Within DFT-LDA, AgCuBaO$_{2}$ (C2/c) (remark: doubtful: it includes the strain energy of another functional's geometry) is found to have a mixing energy relative to BaCu$_{2}$O$_{2}$ and BaAg$_{2}$O$_{2}$ in the I41/amd structure of -10.44 meV atom⁻¹.